First-principles data

Formula; Symmetry; System; Method; Remark; Highest zone-center phonon [cm⁻¹]
Sn₅GeSi₃C; Cm; -1.5% (001) biaxial strain; DFT (r2SCAN); without LO-TO splitting; 554
YPt2Cu; P4/mmm; on the lattice of YPt2Pd; DFT-PBEsol; without LO-TO splitting; 203